First-principles data

Within r2SCAN, IrCuIn4 (space group I4/mcm) is found to have a DOS at the Fermi level (SOC included) of 0.46 per eV per atom.
Ni₄SrSb₂ (space group R-3m) was studied in r2SCAN, where its DOS at the Fermi level (SOC included) equals 0.51 per eV per atom.
Fe₅TaHf₄ (space group P4/mmm) was studied in r2SCAN, where its DOS at the Fermi level (SOC included) equals 0.40 per eV per atom and its E_coh (SOC) equals 5.59 eV/atom.
Within r2SCAN, Mg2HfRh4Ga (space group P4/mmm) is found to have a DOS at the Fermi level (SOC included) of 0.21 per eV per atom.
Within r2SCAN, Pt₅Ni₅Co₂ (space group C2/m) is found to have a DOS at the Fermi level (SOC included) of 0.88 per eV per atom and an E_coh (SOC) of 4.92 eV/atom.
PtPd₂Ir (space group P4mm) was studied in r2SCAN, where its DOS at the Fermi level (SOC included) equals 1.54 per eV per atom.
PtPd₄FeP (space group P4/mmm) was studied in r2SCAN, where its DOS at the Fermi level (SOC included) equals 0.27 per eV per atom.
AuCuPdMg (space group Pmmm) was studied in r2SCAN, where its DOS at the Fermi level (SOC included) equals 0.20 per eV per atom.
SrMgAuGa2 (space group Imm2) was studied in r2SCAN, where its DOS at the Fermi level (SOC included) equals 0.40 per eV per atom.
Within r²SCAN+rVV10, BiSnCa (space group Cmcm) is found to have a DOS at the Fermi level (SOC included) of 0.54 per eV per atom.
Within r2SCAN, ZnAu₃Ti (space group C2/m) is found to have a DOS at the Fermi level (SOC included) of 0.40 per eV per atom.
Sc₄TeSe₂ (space group Cmcm) was studied in r2SCAN, where its DOS at the Fermi level (SOC included) equals 0.52 per eV per atom.
In₆Au₂Sr (space group P4/mmm) was studied in r2SCAN, where its DOS at the Fermi level (SOC included) equals 0.40 per eV per atom.
Within r²SCAN+rVV10, ZrRb₃Sb₂Te₆ (space group C2/m) is found to have a DOS at the Fermi level (SOC included) of 0.21 per eV per atom.
Within r2SCAN, MoPd5Pt2 (space group Pbam) is found to have a DOS at the Fermi level (SOC included) of 0.84 per eV per atom.
Ta4FeGe3 (space group I4/mcm) was studied in r2SCAN, where its DOS at the Fermi level (SOC included) equals 0.43 per eV per atom.
Within r2SCAN, Ni3Pt (space group P63/mmc) is found to have a DOS at the Fermi level (SOC included) of 1.01 per eV per atom and an E_coh (SOC) of 4.76 eV/atom.
PtLa₄PS₂ (space group P2/m) was studied in r²SCAN+rVV10, where its DOS at the Fermi level (SOC included) equals 0.62 per eV per atom and its E_coh (SOC) equals 5.92 eV/atom.
Within r2SCAN, V4AuC3 (space group P63/mmc) is found to have a DOS at the Fermi level (SOC included) of 0.56 per eV per atom.
Within r2SCAN, Ca2Au3InGa4 (space group P-4m2) is found to have a DOS at the Fermi level (SOC included) of 0.38 per eV per atom.
NbHf₂Sc₃N₆ (space group C2/m) was studied in r2SCAN, where its DOS at the Fermi level (SOC included) equals 0.32 per eV per atom and its E_coh (SOC) equals 6.91 eV/atom.
CrAu2 (space group C2/m) was studied in r2SCAN, where its DOS at the Fermi level (SOC included) equals 0.39 per eV per atom.
Within r²SCAN+rVV10, TaWS4 (space group Cmm2) is found to have a DOS at the Fermi level (SOC included) of 0.35 per eV per atom and an E_coh (SOC) of 5.72 eV/atom.
Nb3Rh2Ir3 (space group Immm) was studied in r2SCAN, where its DOS at the Fermi level (SOC included) equals 0.78 per eV per atom and its E_coh (SOC) equals 6.63 eV/atom.